Relaxed structures from a DFT study of these cases:
- an S vacancy with added H near the interface of amorphous Al2O3 on monolayer MoS2
- an S vacancy near the interface of amorphous Al2O3 on monolayer MoS2

They can include metastable forms and reference structures, such as a clean host or a free molecule. Learned potentials proposed many of the starting structures, and made any amorphous part.

A periodic cell (Al60H9Mo16O94S31, charge +1), relaxed in HSE06+D3(BJ):
210
Lattice="12.6898 0 0 0 10.9897 0 0 0 19.6064" pbc="T T T"
S 3.791 7.128 1.514
S 10.125 1.647 1.609
S 3.784 1.654 1.588
S 6.948 1.651 1.599
S 2.177 4.413 1.584
S 5.381 4.411 1.562
S 8.539 4.387 1.605
S 11.72 4.39 1.603
S 0.623 7.117 1.55
S 6.942 7.109 1.564
S 10.115 7.136 1.595
S 2.23 9.884 1.565
S 5.344 9.886 1.56
S 8.536 9.885 1.59
S 11.686 9.882 1.608
S 0.597 1.664 1.664
Mo 2.214 0.727 3.128
Mo 5.356 0.724 3.125
Mo 8.527 0.725 3.134
Mo 11.71 0.719 3.149
Mo 3.783 3.51 3.11
Mo 6.945 3.487 3.139
Mo 10.131 3.486 3.146
Mo 5.323 6.243 3.071
Mo 8.527 6.216 3.133
Mo 11.724 6.229 3.119
Mo 2.245 6.256 3.065
Mo 3.793 8.903 3.061
Mo 0.625 8.953 3.092
Mo 6.928 8.954 3.101
Mo 10.116 8.964 3.14
Mo 0.617 3.508 3.166
S 3.785 1.664 4.648
S 5.326 4.457 4.646
S 0.683 7.147 4.632
S 6.876 7.142 4.641
S 2.232 9.801 4.605
S 5.33 9.819 4.634
S 0.622 1.641 4.68
S 6.936 1.642 4.674
S 10.124 1.642 4.666
S 8.534 4.393 4.684
S 11.716 4.431 4.667
S 2.249 4.481 4.651
S 10.126 7.136 4.665
S 8.51 9.871 4.662
S 11.733 9.862 4.66
H 1.965 10.735 6.552
H 8.286 6.994 6.769
H 8.777 1.557 6.955
H 3.037 7.588 7.064
H 3.172 2.353 7.327
O 11.342 3.432 7.275
O 2.214 2.677 7.37
O 2.167 10.954 7.47
O 11.498 6.422 7.722
O 8.486 6.916 7.71
O 10.644 9.053 7.696
O 12.274 0.636 7.817
O 9.283 1.512 7.765
O 4.69 2.079 7.783
O 0.8 8.79 7.905
Al 11.034 1.937 8.013
O 6.617 4.612 8.027
O 3.87 4.85 8.035
O 3.064 7.686 8.023
O 1.024 5.396 8.051
Al 1.228 1.398 8.235
Al 11.977 4.716 8.194
Al 10.161 7.504 8.223
Al 12.038 9.866 8.245
Al 0.391 7.084 8.279
Al 5.252 3.626 8.402
Al 2.218 4.146 8.409
O 4.521 9.963 8.421
Al 2.525 9.483 8.471
Al 7.153 6.093 8.646
O 5.691 7.198 8.598
Al 5.159 0.671 8.701
Al 4.113 6.406 8.77
O 6.81 1.133 9.15
O 0.464 2.835 9.201
Al 8.56 1.439 9.429
Al 5.516 8.796 9.365
O 2.207 1.119 9.694
O 10.645 1.933 9.761
O 11.512 4.713 9.9
O 10.054 7.186 9.922
O 0.112 7.286 9.999
O 12.048 9.965 10.029
O 2.667 3.846 10.08
O 9.289 0 10.174
O 5.245 3.449 10.193
O 2.142 9.632 10.207
O 7.579 6.213 10.347
O 6.845 9.402 10.266
O 4.798 0.61 10.485
O 3.672 6.23 10.465
Al 1.649 2.541 10.614
O 7.996 2.598 10.659
Al 11.756 3.061 10.69
Al 11.046 0.271 10.779
Al 11.448 6.292 10.763
Al 3.083 0.2 10.937
Al 6.191 1.966 10.864
O 4.6 8.613 10.852
Al 0.517 8.81 10.905
Al 3.994 4.507 11.106
Al 8.182 10.102 11.156
O 12.45 1.245 11.353
Al 8.912 7.153 11.363
Al 3.385 7.608 11.622
Al 5.576 9.996 11.739
O 0.534 3.345 11.801
Al 6.818 5.644 11.814
O 9.148 8.837 11.879
O 6.997 0.216 12.001
O 2.533 1.711 12.089
Al 8.803 3.143 12.092
O 10.543 3.443 12.058
O 10.17 6.151 12.096
O 1.707 7.92 12.081
O 12.508 5.722 12.249
O 5.281 5.033 12.283
O 12.024 8.457 12.326
O 3.842 10.387 12.388
O 10.549 10.849 12.496
O 5.818 2.321 12.613
O 2.855 4.417 12.601
O 7.662 4.335 12.688
O 7.715 6.817 12.772
Al 0.652 1.652 12.852
Al 0.973 4.487 13.09
Al 10.908 4.891 13.089
Al 0.409 7.182 13.117
Al 10.55 9.159 13.092
O 8.752 1.819 13.215
O 6.152 9.056 13.156
O 3.965 7.176 13.287
Al 7.024 1.277 13.618
Al 3.151 2.743 13.593
O 1.315 0.087 13.663
Al 10.266 1.093 13.691
Al 6.039 3.841 13.689
Al 3.055 10.86 13.83
Al 3.36 5.629 13.985
O 11.947 1.59 14.073
O 1.43 2.9 14.105
Al 8.083 5.722 14.113
O 1.534 5.924 14.1
Al 4.864 8.44 14.142
O 12.151 4.375 14.304
O 9.596 4.77 14.303
O 4.287 3.912 14.458
O 9.41 8.665 14.485
O 3.664 1.318 14.618
O 12.049 7.17 14.644
O 6.81 2.637 14.815
O 6.515 5.269 14.798
Al 7.447 9.17 14.752
O 11.654 9.771 14.821
O 6.901 10.924 14.786
O 3.591 9.53 14.875
Al 0.191 0.006 15.016
O 9.746 0.462 15.203
Al 12.541 2.861 15.381
O 5.979 8.278 15.469
Al 12.685 5.672 15.663
O 8.439 6.562 15.714
O 3.608 5.898 15.776
Al 10.08 7.166 15.757
Al 12.498 8.408 15.938
Al 9.86 4.374 16.038
Al 9.975 9.832 16.016
O 1.095 9.666 16.104
O 0.465 1.31 16.21
O 10.759 2.849 16.229
Al 4.376 4.362 16.227
Al 4.034 1.46 16.369
O 10.959 5.706 16.387
O 8.197 9.654 16.419
O 0.63 4.145 16.463
Al 2.822 9.553 16.455
Al 7.017 0.049 16.625
Al 6.972 2.776 16.576
Al 7.047 5.525 16.584
O 0.924 7.037 16.585
Al 9.804 1.426 16.669
O 10.871 8.396 16.737
O 3.311 3.036 16.776
O 8.287 4.147 16.777
O 5.683 1.337 16.856
O 5.857 4.111 17.036
O 8.112 1.462 17.121
Al 2.596 6.642 17.068
O 2.962 0.219 17.152
Al 5.523 8.105 17.158
O 3.586 8.173 17.268
O 10.531 0.026 17.462
Al 1.319 0.806 17.638
Al 1.933 3.844 17.587
O 6.274 6.68 17.643
O 5.902 9.808 17.667
H 11.293 10.879 18.046
O 2.591 5.312 18.156
H 5.394 10.242 18.355
O 1.488 2.378 18.518
O 0.338 10.838 18.67
H 0.574 9.996 19.048
H 1.05 2.36 19.384

A periodic cell (Al60H9Mo16O94S31, net moment 1 μB), relaxed in HSE06+D3(BJ):
210
Lattice="12.6898 0 0 0 10.9897 0 0 0 19.6064" pbc="T T T"
S 3.657 7.202 1.506
S 2.045 9.966 1.529
S 5.274 9.975 1.516
S 0.443 1.739 1.641
S 3.653 1.717 1.556
S 6.833 1.727 1.579
S 9.991 1.714 1.602
S 2.038 4.468 1.573
S 5.249 4.469 1.55
S 8.408 4.461 1.6
S 11.582 4.462 1.598
S 0.488 7.182 1.562
S 6.809 7.18 1.581
S 9.982 7.204 1.601
S 8.411 9.947 1.591
S 11.547 9.947 1.605
Mo 3.666 9.057 2.987
Mo 2.067 0.799 3.094
Mo 5.237 0.796 3.092
Mo 8.398 0.793 3.127
Mo 11.572 0.788 3.143
Mo 3.649 3.559 3.09
Mo 6.81 3.551 3.13
Mo 9.996 3.551 3.14
Mo 2.125 6.275 3.077
Mo 5.172 6.264 3.085
Mo 8.392 6.282 3.136
Mo 11.592 6.293 3.121
Mo 0.481 9.017 3.093
Mo 6.808 9.024 3.106
Mo 9.985 9.034 3.144
Mo 0.481 3.569 3.158
H 3.649 6.851 4.094
S 3.653 1.712 4.617
S 0.55 7.198 4.627
S 6.742 7.196 4.639
S 2.104 9.896 4.569
S 5.195 9.917 4.609
S 0.492 1.705 4.666
S 6.8 1.706 4.657
S 9.986 1.71 4.664
S 2.111 4.499 4.657
S 5.194 4.476 4.652
S 8.398 4.455 4.679
S 11.58 4.491 4.666
S 9.995 7.202 4.668
S 8.383 9.944 4.666
S 11.599 9.932 4.662
H 1.987 10.636 6.572
H 8.326 6.967 6.771
H 9.04 2.008 7.081
H 3.206 2.321 7.323
O 11.37 3.507 7.332
O 2.24 2.623 7.359
O 2.262 10.891 7.461
O 11.646 6.568 7.687
O 8.507 6.885 7.714
O 10.55 9.131 7.656
O 12.336 0.637 7.831
O 4.711 2.037 7.779
O 9.442 1.647 7.871
O 0.742 8.884 7.857
O 6.617 4.564 8.005
O 3.836 4.784 8.113
Al 12 4.881 8.12
O 1.065 5.332 8.056
Al 1.328 1.305 8.225
Al 11.242 2.027 8.173
Al 10.228 7.539 8.183
Al 11.992 9.865 8.217
Al 0.758 7.133 8.294
O 2.719 7.566 8.304
Al 5.233 3.604 8.405
O 4.541 9.894 8.424
Al 2.184 4.043 8.477
Al 2.498 9.366 8.467
Al 7.106 6.074 8.607
O 5.599 7.134 8.585
Al 5.146 0.61 8.693
Al 3.942 6.409 8.77
O 6.815 1.077 9.126
O 0.492 2.762 9.198
Al 8.533 1.399 9.397
Al 5.507 8.728 9.367
O 2.343 1.096 9.663
O 11.565 4.826 9.848
O 10.868 1.926 9.93
O 10.096 7.21 9.886
O 0.227 7.305 9.995
O 12.019 9.904 10
O 9.352 0.038 10.155
O 5.245 3.386 10.194
O 2.618 3.748 10.158
O 6.869 9.352 10.235
O 2.15 9.645 10.23
O 7.588 6.192 10.305
O 4.847 0.539 10.499
O 3.686 6.158 10.524
Al 1.601 2.375 10.648
O 8.016 2.576 10.625
Al 11.776 3.274 10.671
Al 11.521 6.399 10.741
Al 11.217 0.288 10.801
Al 6.201 1.922 10.85
Al 3.116 0.137 10.942
O 4.634 8.566 10.884
Al 0.569 8.84 10.895
Al 3.985 4.446 11.103
Al 8.22 10.1 11.073
Al 8.929 7.141 11.305
O 0.145 0.938 11.376
Al 3.408 7.556 11.629
Al 5.621 9.959 11.726
O 0.487 3.25 11.826
Al 6.831 5.611 11.776
O 9.158 8.832 11.823
O 7.052 0.182 11.976
Al 8.838 3.126 12.05
O 10.551 3.535 12.012
O 2.601 1.666 12.137
O 10.234 6.231 12.088
O 1.749 7.929 12.122
O 12.558 5.7 12.234
O 5.312 4.969 12.275
O 12.045 8.419 12.299
O 3.898 10.347 12.411
O 10.637 10.832 12.48
O 5.875 2.283 12.607
O 2.865 4.383 12.63
O 7.704 4.317 12.662
O 7.737 6.794 12.723
Al 0.745 1.549 12.903
Al 10.544 9.116 13
Al 0.994 4.436 13.081
Al 10.944 4.94 13.071
Al 0.449 7.167 13.111
O 8.825 1.804 13.18
O 6.203 9.032 13.16
O 3.999 7.139 13.307
Al 7.087 1.254 13.592
Al 3.192 2.714 13.604
Al 10.32 1.052 13.686
Al 6.083 3.816 13.666
O 1.403 0.043 13.775
Al 3.138 10.842 13.854
Al 3.378 5.599 13.994
O 11.995 1.557 14.066
O 1.466 2.864 14.121
Al 8.112 5.722 14.079
O 1.548 5.886 14.117
Al 4.903 8.416 14.136
O 12.176 4.353 14.287
O 9.638 4.797 14.283
O 9.462 8.656 14.437
O 4.336 3.884 14.458
O 3.732 1.306 14.642
O 12.081 7.155 14.64
Al 7.483 9.152 14.723
O 6.878 2.62 14.794
O 6.558 5.25 14.78
O 6.947 10.912 14.769
O 3.657 9.513 14.909
O 11.708 9.76 14.892
Al 0.256 10.954 15.086
O 9.773 0.436 15.187
Al 12.583 2.838 15.364
O 6.023 8.253 15.462
Al 0.051 5.649 15.638
O 8.474 6.566 15.682
Al 10.135 7.131 15.719
O 3.633 5.859 15.789
Al 9.91 4.352 16.006
Al 12.533 8.384 15.963
Al 10.03 9.801 15.989
O 0.499 1.302 16.238
O 10.797 2.822 16.204
Al 4.433 4.335 16.216
O 1.145 9.631 16.17
Al 4.084 1.443 16.388
O 11.008 5.676 16.371
O 8.244 9.63 16.389
O 0.673 4.121 16.452
Al 2.875 9.536 16.483
Al 7.069 0.028 16.605
Al 7.028 2.758 16.555
Al 7.101 5.512 16.558
O 0.961 7.008 16.584
Al 9.85 1.397 16.651
O 10.889 8.35 16.736
O 3.364 3.023 16.795
O 8.34 4.136 16.752
O 5.739 1.319 16.852
O 5.915 4.091 17.022
O 8.161 1.444 17.111
Al 2.631 6.621 17.078
Al 5.573 8.08 17.148
O 3.005 0.21 17.18
O 3.635 8.144 17.282
O 10.567 -0.001 17.45
Al 1.974 3.835 17.582
O 6.325 6.655 17.631
Al 1.361 0.805 17.66
O 5.954 9.784 17.657
H 11.339 10.858 18.026
O 2.607 5.303 18.18
H 5.485 10.203 18.381
O 1.542 2.379 18.539
O 0.326 10.856 18.656
H 0.6 10.121 19.197
H 1.025 2.382 19.36

A periodic cell (Al60H9Mo16O94S31, charge -1, net moment 2 μB), relaxed in HSE06+D3(BJ):
210
Lattice="12.6898 0 0 0 10.9897 0 0 0 19.6064" pbc="T T T"
S 5.221 4.488 1.547
S 3.644 7.245 1.465
S 0.441 7.269 1.535
S 5.248 10.012 1.537
S 3.638 1.756 1.574
S 6.809 1.769 1.585
S 9.977 1.774 1.603
S 2.036 4.488 1.568
S 8.39 4.514 1.592
S 11.57 4.517 1.592
S 6.825 7.263 1.554
S 9.968 7.27 1.591
S 2.042 10.007 1.557
S 8.398 10.014 1.588
S 11.528 10.016 1.606
S 0.44 1.782 1.65
Mo 5.205 6.342 3.034
Mo 2.062 6.359 3.024
Mo 3.654 9.058 3.019
Mo 2.058 0.841 3.113
Mo 5.218 0.836 3.106
Mo 11.555 0.847 3.148
Mo 8.384 0.852 3.128
Mo 0.467 3.622 3.15
Mo 3.635 3.596 3.105
Mo 6.795 3.601 3.121
Mo 9.981 3.613 3.133
Mo 8.382 6.346 3.121
Mo 11.574 6.358 3.108
Mo 0.451 9.081 3.098
Mo 6.805 9.088 3.106
Mo 9.968 9.097 3.14
H 3.635 7.246 3.952
S 3.642 1.755 4.633
S 2.09 4.586 4.637
S 5.186 4.559 4.633
S 0.525 7.257 4.624
S 6.741 7.255 4.636
S 2.085 9.932 4.585
S 5.187 9.952 4.624
S 0.477 1.765 4.67
S 6.785 1.764 4.66
S 9.968 1.778 4.663
S 8.379 4.518 4.665
S 11.57 4.555 4.652
S 9.98 7.259 4.658
S 8.373 10.006 4.667
S 11.576 9.995 4.665
H 2.034 10.649 6.569
H 8.323 6.97 6.766
H 8.992 1.784 7
H 3.193 2.303 7.32
O 11.377 3.479 7.333
O 2.233 2.61 7.379
O 2.253 10.883 7.483
O 11.65 6.542 7.704
O 8.508 6.876 7.709
O 10.547 9.114 7.684
O 12.325 0.621 7.839
O 9.412 1.583 7.838
O 4.713 2.026 7.797
O 0.738 8.864 7.878
O 6.63 4.55 8.025
Al 11.189 1.987 8.122
O 3.851 4.778 8.111
Al 12.006 4.849 8.122
O 1.069 5.315 8.069
Al 1.311 1.297 8.239
Al 10.229 7.515 8.181
Al 11.991 9.85 8.224
Al 0.75 7.111 8.295
O 2.721 7.554 8.316
Al 5.243 3.593 8.405
O 4.548 9.884 8.428
Al 2.205 4.042 8.469
Al 2.486 9.351 8.469
Al 7.114 6.066 8.602
O 5.606 7.125 8.588
Al 5.155 0.596 8.692
Al 3.951 6.402 8.767
O 6.823 1.058 9.136
O 0.496 2.749 9.229
Al 8.547 1.382 9.398
Al 5.51 8.718 9.365
O 2.33 1.082 9.68
O 10.82 1.907 9.881
O 11.572 4.782 9.853
O 10.102 7.177 9.886
O 0.225 7.281 10.003
O 12.022 9.894 10.013
O 9.347 0.009 10.164
O 5.26 3.379 10.199
O 2.643 3.748 10.151
O 6.87 9.335 10.242
O 2.147 9.631 10.239
O 7.591 6.181 10.305
O 4.85 0.528 10.501
O 3.702 6.149 10.525
O 8.025 2.556 10.626
Al 11.803 3.203 10.646
Al 1.63 2.39 10.651
Al 11.523 6.354 10.733
Al 11.184 0.272 10.793
Al 6.209 1.911 10.847
Al 3.12 0.121 10.94
O 4.634 8.559 10.883
Al 0.564 8.816 10.897
Al 4.003 4.439 11.104
Al 8.22 10.074 11.085
Al 8.94 7.115 11.304
O 0.069 0.983 11.377
Al 3.411 7.546 11.627
Al 5.622 9.946 11.727
O 0.513 3.254 11.829
Al 6.842 5.592 11.775
O 9.168 8.806 11.824
O 7.056 0.163 11.984
Al 8.853 3.104 12.047
O 10.575 3.484 12.009
O 2.599 1.655 12.136
O 10.235 6.186 12.082
O 1.751 7.909 12.123
O 12.562 5.685 12.241
O 5.321 4.958 12.284
O 12.051 8.409 12.313
O 3.9 10.336 12.411
O 10.623 10.816 12.484
O 5.88 2.268 12.607
O 2.879 4.369 12.63
O 7.715 4.297 12.653
O 7.749 6.773 12.723
Al 0.733 1.553 12.895
Al 10.549 9.105 13.01
Al 1.005 4.428 13.088
Al 10.957 4.899 13.062
Al 0.45 7.151 13.116
O 8.826 1.788 13.183
O 6.208 9.015 13.158
O 4.006 7.13 13.302
Al 7.09 1.237 13.595
Al 3.196 2.7 13.609
O 1.396 0.033 13.748
Al 10.322 1.04 13.69
Al 6.087 3.799 13.672
Al 3.132 10.827 13.851
Al 3.393 5.585 13.99
O 11.995 1.546 14.071
O 1.472 2.851 14.125
Al 8.129 5.694 14.072
O 1.559 5.873 14.118
Al 4.908 8.405 14.138
O 12.187 4.334 14.293
O 9.648 4.756 14.277
O 9.46 8.643 14.438
O 4.339 3.869 14.468
O 3.731 1.287 14.638
O 12.084 7.135 14.647
Al 7.491 9.138 14.728
O 6.883 2.601 14.794
O 6.573 5.232 14.77
O 6.951 10.894 14.772
O 3.665 9.504 14.905
O 11.702 9.745 14.887
Al 0.264 10.929 15.074
O 9.775 0.424 15.192
Al 12.589 2.816 15.373
O 6.028 8.247 15.465
Al 0.053 5.626 15.647
O 8.49 6.538 15.673
Al 10.145 7.111 15.721
O 3.65 5.858 15.774
Al 9.912 4.33 16.006
Al 12.54 8.364 15.968
Al 10.035 9.786 15.992
O 1.162 9.596 16.114
O 0.508 1.273 16.233
O 10.802 2.802 16.213
Al 4.412 4.323 16.237
Al 4.084 1.421 16.388
O 11.01 5.653 16.371
O 8.249 9.614 16.391
O 0.676 4.099 16.462
Al 7.102 5.487 16.549
Al 2.88 9.52 16.481
Al 7.07 0.007 16.613
Al 7.025 2.736 16.556
O 0.965 6.982 16.59
Al 9.853 1.377 16.662
O 8.34 4.112 16.746
O 10.895 8.332 16.734
O 5.74 1.301 16.845
O 3.356 2.993 16.791
O 5.911 4.071 17.009
O 8.161 1.424 17.113
Al 2.642 6.607 17.07
O 3.001 0.192 17.17
Al 5.577 8.063 17.153
O 3.642 8.127 17.271
O 10.574 10.966 17.447
Al 1.975 3.805 17.598
O 6.329 6.633 17.613
Al 1.361 0.787 17.669
O 5.957 9.762 17.667
H 11.337 10.817 18.034
O 2.658 5.268 18.141
O 1.534 2.353 18.546
H 5.569 10.137 18.463
O 0.341 10.757 18.585
H 1.065 2.355 19.4
H 0.615 10.264 19.358

A periodic cell (Al60H9Mo16O94S31, charge -1), relaxed in HSE06+D3(BJ):
210
Lattice="12.6898 0 0 0 10.9897 0 0 0 19.6064" pbc="T T T"
S 1.994 4.499 1.532
S 0.378 7.306 1.506
S 3.61 7.279 1.462
S 6.779 7.275 1.541
S 5.194 10.055 1.531
S 0.41 1.787 1.636
S 3.606 1.788 1.576
S 6.759 1.812 1.582
S 9.942 1.802 1.588
S 8.341 4.547 1.586
S 11.521 4.536 1.568
S 5.177 4.575 1.569
S 9.917 7.294 1.578
S 2.058 9.999 1.588
S 11.506 10.037 1.59
S 8.373 10.055 1.561
Mo 1.986 6.374 2.974
Mo 2.033 0.865 3.108
Mo 5.184 0.867 3.113
Mo 8.347 0.887 3.112
Mo 11.523 0.867 3.133
Mo 0.422 3.638 3.123
Mo 3.582 3.641 3.095
Mo 6.754 3.645 3.117
Mo 9.939 3.642 3.118
Mo 8.335 6.379 3.12
Mo 11.528 6.378 3.087
Mo 5.175 6.493 3.062
Mo 3.739 9.031 3.053
Mo 0.415 9.085 3.089
Mo 6.781 9.128 3.08
Mo 9.937 9.127 3.121
H 3.311 7.138 3.99
S 3.602 1.799 4.631
S 9.935 1.805 4.644
S 2.026 4.619 4.61
S 5.144 4.641 4.606
S 11.53 4.575 4.633
S 0.479 7.264 4.607
S 9.945 7.29 4.643
S 2.092 9.933 4.561
S 8.348 10.042 4.645
S 0.442 1.786 4.657
S 6.752 1.802 4.656
S 8.341 4.547 4.661
S 6.719 7.339 4.656
S 5.208 9.973 4.656
S 11.546 10.015 4.653
H 2.032 10.669 6.583
H 8.344 6.997 6.792
H 8.894 1.61 6.951
H 3.198 2.283 7.339
O 11.402 3.46 7.311
O 2.242 2.605 7.39
O 2.227 10.888 7.505
O 11.661 6.488 7.744
O 8.53 6.877 7.731
O 10.561 9.083 7.727
O 12.3 0.614 7.839
O 9.363 1.532 7.782
O 4.733 2.046 7.81
O 0.727 8.847 7.902
O 6.673 4.559 8.023
Al 11.123 1.962 8.057
O 3.908 4.809 8.066
O 1.091 5.303 8.076
Al 12.035 4.784 8.18
Al 10.252 7.478 8.214
Al 1.278 1.314 8.264
Al 0.737 7.088 8.31
O 2.735 7.561 8.32
Al 11.992 9.846 8.256
Al 5.289 3.607 8.408
Al 2.284 4.077 8.411
O 4.588 9.915 8.405
Al 2.463 9.348 8.475
Al 7.137 6.072 8.622
O 5.638 7.143 8.577
Al 5.2 0.614 8.695
Al 3.986 6.425 8.757
O 6.857 1.089 9.156
O 0.488 2.728 9.257
Al 5.526 8.741 9.345
Al 8.606 1.413 9.421
O 2.289 1.09 9.708
O 10.689 1.908 9.799
O 11.592 4.694 9.903
O 10.119 7.127 9.914
O 0.218 7.257 10.02
O 2.712 3.787 10.094
O 12.039 9.921 10.053
O 5.307 3.416 10.209
O 2.137 9.637 10.241
O 9.327 10.967 10.179
O 7.59 6.177 10.332
O 6.871 9.343 10.25
O 4.852 0.557 10.493
O 3.746 6.158 10.514
Al 1.703 2.482 10.634
O 8.042 2.56 10.661
Al 11.827 3.039 10.683
Al 11.082 0.247 10.795
Al 11.537 6.276 10.75
O 4.627 8.586 10.847
Al 3.127 0.133 10.93
Al 6.236 1.921 10.861
Al 0.559 8.793 10.912
Al 4.046 4.457 11.107
Al 8.208 10.054 11.118
Al 8.957 7.085 11.327
O 12.494 1.181 11.397
Al 3.424 7.562 11.602
Al 5.617 9.95 11.72
O 0.587 3.295 11.828
Al 6.849 5.587 11.809
O 9.172 8.78 11.836
O 7.047 0.169 11.993
O 2.572 1.654 12.119
Al 8.865 3.103 12.085
O 10.603 3.42 12.055
O 10.242 6.136 12.101
O 1.763 7.905 12.112
O 5.322 4.971 12.333
O 12.577 5.683 12.271
O 12.067 8.409 12.345
O 3.897 10.339 12.391
O 10.581 10.787 12.513
O 5.868 2.276 12.623
O 2.917 4.343 12.61
O 7.72 4.29 12.678
O 7.768 6.764 12.752
Al 0.708 1.601 12.871
Al 10.552 9.081 13.029
Al 1.045 4.442 13.106
Al 10.978 4.859 13.082
Al 0.484 7.146 13.132
O 6.213 9.016 13.148
O 8.815 1.779 13.209
O 4.034 7.143 13.249
Al 7.081 1.236 13.607
Al 3.206 2.701 13.625
O 1.365 0.035 13.687
Al 10.32 1.039 13.701
Al 6.065 3.795 13.726
Al 3.106 10.807 13.823
Al 3.485 5.571 13.95
O 11.996 1.544 14.095
O 1.48 2.85 14.137
Al 8.147 5.668 14.089
O 1.625 5.865 14.115
Al 4.922 8.387 14.128
O 12.213 4.338 14.322
O 9.661 4.721 14.296
O 4.312 3.876 14.526
O 9.478 8.609 14.462
O 3.734 1.255 14.607
O 12.152 7.137 14.672
Al 7.502 9.132 14.732
O 6.868 2.585 14.817
O 6.59 5.223 14.781
O 6.965 10.884 14.78
O 3.662 9.486 14.877
O 11.702 9.747 14.909
Al 0.26 10.943 15.047
O 9.786 0.429 15.213
Al 12.59 2.812 15.391
O 6.045 8.245 15.459
Al 0.055 5.625 15.672
O 3.774 5.978 15.685
O 8.496 6.508 15.701
Al 10.125 7.123 15.764
Al 9.899 4.333 16.034
Al 12.559 8.365 15.979
Al 10.058 9.793 16.008
O 1.183 9.59 16.081
O 0.529 1.264 16.234
O 10.806 2.81 16.244
Al 4.107 1.39 16.348
Al 4.299 4.395 16.394
O 11.01 5.661 16.382
O 8.27 9.604 16.397
O 0.666 4.097 16.504
Al 2.897 9.514 16.46
Al 7.09 0 16.62
Al 6.997 2.729 16.577
Al 7.075 5.466 16.556
O 1.003 6.957 16.633
Al 9.853 1.383 16.682
O 3.328 2.906 16.757
O 8.321 4.099 16.77
O 10.916 8.334 16.756
O 5.747 1.276 16.854
O 5.871 4.066 17.014
Al 2.715 6.622 16.966
O 8.161 1.422 17.13
Al 5.596 8.062 17.147
O 3.029 0.166 17.156
O 3.664 8.142 17.274
O 10.582 10.972 17.47
Al 1.989 3.728 17.568
O 6.327 6.628 17.624
Al 1.393 0.758 17.658
O 5.986 9.754 17.673
O 2.948 5.139 17.863
H 11.345 10.818 18.052
H 5.529 10.16 18.414
O 1.546 2.321 18.56
O 0.387 10.716 18.579
H 1.036 2.32 19.392
H 0.68 10.254 19.365
